crystal; space group; theory; lightness in the CIE L*a*b* color space; a* (CIELAB colour); colour coordinate b*; CIE 1976 a,b chroma
CaMg2Zn9; R-3m; r²SCAN; 88; -1; -1; 2
Co1 Ga2 Sc1; Cmcm; r²SCAN; 76; 1; 1; 1
Ca2 Ir1 Pt1 Zn1; Imm2; r²SCAN; 74; 1; 4; 4
Hg3 Tb1; P6₃/mmc; r²SCAN; 84; 4; 5; 6
Cu1 Pd2; P6₃/mmc; r²SCAN; 82; 2; 2; 3
Al2 N1 Ta3; P4₁32; r²SCAN; 78; -1; 6; 7
Ir1 La1 Zn1; Pnma; r²SCAN; 79; -2; 1; 3
As1 Ba1 Ni2 Sb1; I4mm; r²SCAN; 66; 2; 9; 9